Calculated properties

Mo2C (Pbcn, no. 60), N at an interstitial site (N_i), alternative low-energy configuration, N coordinated to 6 Mo and 2 C, 2.07 Å from the closest Mo site of the defect-free lattice
functional: DFT-r2SCAN
N LVM energy (lowest of 3 modes, fixed host): 54 meV
ħω_2 of N in the frozen host (ω1 ≤ ω2 ≤ ω3): 60 meV
ħω_max of the three N modes (fixed host): 70 meV